{"compound": "Au5Cu6Zn", "space_group": "Immm", "method": "vdW-DF2", "density of states within about 0.4 eV of the Fermi energy [states/eV per atom]": 0.286}
{"compound": "NaBaNb2O6", "space_group": "Cmmm", "system": "neutral O interstitial, 30-atom cell", "method": "HSE06", "density of states within about 0.4 eV of the Fermi energy [states/eV per atom]": 0.101}
{"compound": "monoclinic IrPt₂PdSi₄", "space_group": "Pm", "system": "Ge_Si center (site 4 of 4), Ge doping level: 6.25%", "method": "revTPSS", "density of states within about 0.4 eV of the Fermi energy [states/eV per atom]": 0.238}
{"compound": "orthorhombic WMoRu₄Ir₂", "space_group": "Amm2", "method": "r2SCAN+rVV10+SOC", "density of states within about 0.4 eV of the Fermi energy [states/eV per atom]": 0.674}
{"compound": "orthorhombic Fe₁₃Ga₃", "space_group": "Amm2", "system": "Zn_Ga center (next to 12 Fe and 2 Ga), sublattice concentration 1/6", "method": "r2SCAN+rVV10", "density of states within about 0.4 eV of the Fermi energy [states/eV per atom]": 0.503, "near-EF spin polarization [%]": -36.50, "net spin magnetisation per cell [μ_B]": 67.94, "largest atomic spin magnetic moment [μ_B]": 2.796}
{"compound": "Y5InAl2", "space_group": "Fmmm", "method": "HSE06", "density of states within about 0.4 eV of the Fermi energy [states/eV per atom]": 0.685}
{"compound": "A15 elemental tantalum", "method": "HSE06", "remark": "doubtful: the average over energy may be far from the value at the Fermi level itself, and can even change the other way", "density of states within about 0.4 eV of the Fermi energy [states/eV per atom]": 0.570}
{"compound": "rhombohedral SrY₂Al₉", "space_group": "R-3m", "system": "neutral V_Al center (site 1 of 3), 48-atom host supercell", "method": "HSE06", "density of states within about 0.4 eV of the Fermi energy [states/eV per atom]": 0.371}
{"compound": "La6Ir2PtNi", "space_group": "R3", "system": "Cu substituting for Pt, 1 in 4", "method": "r2SCAN", "density of states within about 0.4 eV of the Fermi energy [states/eV per atom]": 0.759}
{"compound": "tetragonal LaRu₂In₂B", "space_group": "P4/mmm", "system": "neutral Heᵢ center, 24-atom host supercell", "method": "r2SCAN", "density of states within about 0.4 eV of the Fermi energy [states/eV per atom]": 0.398}
{"compound": "orthorhombic LaPd₄Al", "space_group": "Cmmm", "system": "neutral Laᵢ center, 36-atom host supercell", "method": "PBEsol", "density of states within about 0.4 eV of the Fermi energy [states/eV per atom]": 0.450}
{"compound": "rhombohedral Nb₂₄Al₂₇Co", "space_group": "R-3m", "method": "r2SCAN", "density of states within about 0.4 eV of the Fermi energy [states/eV per atom]": 0.540}
{"compound": "trigonal SnSi₆C", "space_group": "P3m1", "system": "neutral V_Si center (site 2 of 6), 32-atom host supercell", "method": "v2-sregTM", "density of states within about 0.4 eV of the Fermi energy [states/eV per atom]": 0.205}
{"compound": "hexagonal HfZrNb₂N₄", "space_group": "P-6m2", "method": "MGGAC", "density of states within about 0.4 eV of the Fermi energy [states/eV per atom]": 0.363}
{"compound": "BaFeCoP2", "space_group": "I-4m2", "system": "neutral Co vacancy, 25-atom cell", "method": "HSE06", "density of states within about 0.4 eV of the Fermi energy [states/eV per atom]": 0.258}
{"compound": "orthorhombic Sr₂Au₄AgGa₃", "space_group": "C222", "method": "MS-PBEl", "density of states within about 0.4 eV of the Fermi energy [states/eV per atom]": 0.411}
{"compound": "Pd2Ge", "space_group": "I4/mmm", "system": "Ga substituting for Ge, 1 in 8", "method": "r2SCAN", "density of states within about 0.4 eV of the Fermi energy [states/eV per atom]": 0.416}
{"compound": "Hf3Ti2N5", "space_group": "I4/mmm", "system": "Ta substituting for Hf (site 2 of 2), 1 in 15", "method": "r2SCAN+rVV10", "density of states within about 0.4 eV of the Fermi energy [states/eV per atom]": 0.381}
{"compound": "trigonal Ti₅NbC₂N₄", "space_group": "P3m1", "system": "neutral V_C center (site 2 of 2), 48-atom host supercell", "method": "r2SCAN+D3(BJ)-ATM", "remark": "doubtful: the cells may differ in a second way, such as a distortion that only some of them made, so their differences needn't come from the stated change", "density of states within about 0.4 eV of the Fermi energy [states/eV per atom]": 0.349}
{"compound": "TaNi3", "space_group": "Pm-3n", "system": "Ti substituting for Ta, 1 in 8", "method": "LDA", "density of states within about 0.4 eV of the Fermi energy [states/eV per atom]": 0.878}
{"compound": "trigonal HfZr₃Se₆Te₂", "space_group": "P3m1", "method": "optB88-vdW", "density of states within about 0.4 eV of the Fermi energy [states/eV per atom]": 0.195}
{"compound": "YOs3B2", "space_group": "P6/mmm", "system": "neutral Y vacancy, 36-atom cell", "method": "HSE06", "density of states within about 0.4 eV of the Fermi energy [states/eV per atom]": 0.532}
{"compound": "orthorhombic SrRuO₃ (monostrontium ruthenate)", "space_group": "C222₁", "system": "neutral V_Sr center (5-fold site), 40-atom host supercell", "method": "HSEsol", "density of states within about 0.4 eV of the Fermi energy [states/eV per atom]": 0.327}
{"compound": "Zr2V3Ru", "space_group": "P63/mmc", "method": "SG4", "density of states within about 0.4 eV of the Fermi energy [states/eV per atom]": 1.052}
{"compound": "monoclinic Ni₂Cu₃AlIn₄", "space_group": "Cm", "method": "LDA", "density of states within about 0.4 eV of the Fermi energy [states/eV per atom]": 0.332}
{"compound": "hexagonal NbSe₂ (niobium(IV) selenide)", "space_group": "P6₃/mmc", "system": "Pt_Nb center (site 2 of 2), sublattice concentration 1/16", "method": "HISS", "remark": "doubtful: the cells may differ in a second way, such as a distortion that only some of them made, so their differences needn't come from the stated change", "density of states within about 0.4 eV of the Fermi energy [states/eV per atom]": 0.363}
{"compound": "orthorhombic Ni₄CuRhAl₈", "space_group": "Cmmm", "method": "HSE06", "density of states within about 0.4 eV of the Fermi energy [states/eV per atom]": 0.434, "ΔH_mix relative to Ni₂CuAl₄ (I4/mmm) and Ni₂RhAl₄ (I4/mmm) [meV atom⁻¹]": 15.16}
{"compound": "cubic MgFe₃C", "space_group": "Pm-3m", "method": "r2SCAN", "density of states within about 0.4 eV of the Fermi energy [states/eV per atom]": 0.810, "near-EF spin polarization [%]": -59.17, "largest atomic spin magnetic moment [μ_B]": 2.506}
{"compound": "trigonal TiTa₂V₃C₃", "space_group": "P3m1", "system": "N_C center (site 2 of 3), N doping level: 16.7%", "method": "HSE06", "density of states within about 0.4 eV of the Fermi energy [states/eV per atom]": 0.318}
{"compound": "hexagonal MgLaSn", "space_group": "P6₃/mmc", "system": "neutral V_La center (site 1 of 2), 36-atom host supercell", "method": "r2SCAN-L", "density of states within about 0.4 eV of the Fermi energy [states/eV per atom]": 0.577}
{"compound": "Zr3Pd3Zn2Al", "space_group": "Amm2", "system": "neutral Pd interstitial, 27-atom cell", "method": "r2SCAN", "density of states within about 0.4 eV of the Fermi energy [states/eV per atom]": 0.570}
{"compound": "tetragonal Nb₂Pd₉Sb", "space_group": "P4/mmm", "system": "neutral V_Nb center, 24-atom host supercell", "method": "r2SCAN+rVV10+SOC", "density of states within about 0.4 eV of the Fermi energy [states/eV per atom]": 0.430}